clean Mo(110), MoO2Cl2 adsorbed on a full inhibitor layer of pyrrole (bound by pyrrole → C4H4N* + ½ H2; 4.6 per nm²), less one molecule per cell,, surface cell area 1.54 nm² by optB88-vdW//r2SCAN+rVV10 (remark: not checked against measurements; the inhibitors move aside, over an unknown barrier) => molecular adsorption energy (negative if bound) -4.00 eV
ceria (ceric oxide), Mg dopant on a Ce site (MgCe) by HSE06 => emission width at 300 K (electron capture at charge +1) 0.77 eV
amorphous gallium-zinc oxide (2:1 Ga:Zn), Ga atom (bonded to 4 O; 2.59 Å from the defect) at interstitial H (charge -1; as H on metal; nearest metals Ga at 1.6 Å, Ga at 1.9 Å, Ga at 2.6 Å, Zn at 2.7 Å and Zn at 3.2 Å) by r²SCAN (remark: not checked against measurements; a learned potential made the glass; usually not the lowest form at this charge; without the cell's charged background, about 0.2 eV higher per unit of positive charge; with the core hole its sign may differ) => initial-state Ga 1s binding-energy shift (relative to its element's mean in the defect-free film) -0.18 eV, initial-state Ga 1s binding-energy shift (relative to the same atom without the defect) 0.02 eV
monoclinic HfO2(001) hydroxylated to 7.6 bridged OH groups/nm², N atom (in C6H18N3Sn; bonded to 2 C and Sn, and to Hf of the surface) of the adsorbed product of the step O-H* + Sn(NMe2)4 → O-Sn(NMe2)3* + HNMe2, θ = 0.95 nm⁻² by HSE06 ΔSCF on r2SCAN+rVV10 geometries (remark: its lab check passed, but had no case like this; the product may have lower forms) => core-level N 1s binding energy (from the vacuum level of the adsorbate-free surface, calibrated to one measured line) 403.32 eV
[Zn(H2O)6]²⁺ + NCS⁻ = [Zn(NCS)(H2O)5]⁺ + H2O (aqueous), ligand, in any protonation state: thiocyanate by ωB97M-V/SMD//B3LYP-D4 with 12 explicit outer waters plus a DLPNO-CCSD(T) correction found without them (remark: the same calculation in ωB97M-V/SMD missed its lab check; the method's mean absolute error on like measurements is 2.3 log units) => log10 of the binding constant at 25 °C 3.0
SiO* → O* + Si* on Al/Rh-terminated RhAl(110) by rev-vdW-DF2 (remark: not checked against measurements) => reaction energy (each species adsorbed separately) 0.45 eV
amorphous phase of Al3O3N, reaction Al-O + H2O → Al-OH + H-O of one molecule with one Al-O bond, one representative 1.79 Å bond, attacked Al coordinated by 2 O and 2 N, leaving O by 3 Al at 89° and 131° to that bond by PBE0-D3(BJ) on r2SCAN+rVV10 geometries (remark: barely checked against measurements; a learned potential made the glass; other bonds change too; probably about 0.2 eV too low, to judge by coupled cluster on molecules; the search is unsure in glasses with a metal; includes the molecule's move from another atom, where it may react more easily; the attacked bond doesn't fully break) => activation barrier (from the molecule's lowest state beside the bond) 0.61 eV
Ta_Mo-V_Se defect pair in a free-standing 2H-MoSe2 monolayer by HSE06 (remark: a lower bound, as the guest's own compounds aren't counted; not checked against measurements) => formation energy when neutral (Mo-rich, with Ta from bcc Ta) 1.25 eV, formation energy when neutral (Se-rich, with Ta from bcc Ta) 0.10 eV
product complex of the gas-phase ligand exchange Cu(acac)2 + SiH2Cl2 → CuH(acac) + SiHCl2OC(CH3)(CHC(CH3)(O)), doublet; acac: acetylacetonate by ωB97M-V//ωB97X-D3(BJ) (remark: not checked against measurements) => enthalpy at 298 K relative to the separated reactants 5.0 kJ/mol
amorphous indium-gallium oxide (1:1 In:Ga), O atom (bonded to 1 In and 2 Ga; 3.77 Å from the defect) at interstitial H (charge +1; as a hydroxyl; nearest metals Ga at 2.4 Å, In at 2.6 Å, In at 2.6 Å, In at 2.9 Å and In at 3.2 Å) by HSE06 on r2SCAN geometries (remark: such values missed their lab check; a learned potential made the glass; the sign means little, as η is near 1) => quadrupole coupling C_Q of ¹⁷O 3.72 MHz
V_O + Cl near the interface of a-HfO2 on a-In2O3, 0.6 Å deep in a-In2O3, measured from interface 1 by r²SCAN (remark: one site in one model; a lower structure may be missing; not checked against measurements) => passivation reaction energy (negative if exothermic) exchanging atoms with Cl2 molecules (Fermi level at mid-gap of amorphous In2O3) -0.79 eV, passivation reaction energy (negative if exothermic) from HCl, releasing 1/2 H2 (Fermi level at mid-gap of amorphous In2O3) 0.18 eV
amorphous InGaZnO4 of low density (4.75 g/cm³), Zn atom (bonded to 4 O; 2.93 Å from the defect) at interstitial H (charge -1; as H on metal; nearest metals Zn at 1.7 Å, In at 1.8 Å, Zn at 2.9 Å, In at 3.2 Å and Ga at 3.3 Å) by r²SCAN (remark: such values missed their lab check; a learned potential made the glass; usually not the lowest form at this charge) => quadrupole coupling C_Q of ⁶⁷Zn 32.9 MHz, field-gradient asymmetry η 0.64
H-free amorphous silicon oxycarbide with 9 at.% C (Si42C10O64 model), reaction Si-C + H2 → Si-H + H-C of one molecule with one Si-C bond, attack at Si with 2 O and 2 C nearest neighbors, breaking a typical 1.89 Å bond to C, which has 4 Si neighbors and bond angles of 84°, 103° and 112° with that bond by transition-state theory on r2SCAN+rVV10 (remark: not checked against measurements; the glass is a bond-switching model; other bonds change too; no tunnelling or back reaction) => log10 of the prefactor in s⁻¹ (including the zero-point term, 25 °C) 11.5, log10 of the rate constant in s⁻¹ (once the molecule is beside the bond, 400 °C) -9.7, log10 of the rate per bond in s⁻¹ (in equilibrium with the gas at 1 bar, 400 °C) -17.3, log10 of the prefactor in s⁻¹ (including the zero-point term, 400 °C) 11.5, log10 of the rate constant in s⁻¹ (once the molecule is beside the bond, 900 °C) -0.8, log10 of the rate per bond in s⁻¹ (in equilibrium with the gas at 1 bar, 900 °C) -7.2
CsCl-type RuSi(110) slab with Ru/Si termination and a SiCl adsorbate layer, supercell area of 0.97 nm² by optB88-vdW//rev-vdW-DF2 (remark: not checked against measurements; at best metastable in rev-vdW-DF2) => mean formation energy per adsorbate (8.2 per nm², against SiH4(g), HCl(g) and H2(g)) -1.26 eV
hydroxylated monoclinic ZrO2(-111), with 4.5 bridging OH per nm², full inhibitor layer of butanethiol (bound by BuSH + OH* → C4H9S* + H2O), 1.33 nm² cell, 3.0 molecules per nm² by HSE06-D3(BJ)//r2SCAN+rVV10 (remark: r2SCAN+rVV10 missed its lab check on layers' densities and losses) => mean reaction energy per molecule -0.58 eV, reaction energy of putting back the most weakly held molecule -0.36 eV
a free-standing (112) film of 4 cation layers cut from anatase (I41/amd) TiO2, bare by r2SCAN on r2SCAN+rVV10 geometries (remark: not checked against measurements) => surface energy (mean of both faces) 0.98 J/m2, magnitude of the difference between its faces' vacuum levels 0.00 eV